1. hexagonal Br<sub>3</sub>CdCs(10-10), 6.6 Å film: GGA-PBEsol electron affinity 2.53 eV
2. scheelite-type O<sub>4</sub>SiZr(001), 10.6 Å film: HSE ionization potential 8.54 eV